With PET-OMAD-S (machine-learned potential), we obtain for a nanosheet of Pt₃TeSSe₄ an alloy formation energy referenced to the corresponding Pt₃S₂Se₄ and Pt₃Te₂Se₄ sheets of 13.04 meV/atom.